DFT-PBEsol run on Hf2Mn3Ge [P63/mmc] finished: lattice constant a = 4.918 Å, lattice constant c = 8.044 Å, density = 11.72 g/cm³, mean distance to the nearest neighbour = 2.528 Å, shortest distance between two atoms = 2.309 Å